Calculated properties

TiWO4 [Cmmm], at 6 gigapascals
functional: PET-OMAD-S (machine-learned potential)
V/N: 10.5 Å³ per atom

SnHf2S3Se3, sheet, under an in-plane biaxial strain of +3%
functional: DFT-PBE
electron affinity (EA): 5.63 eV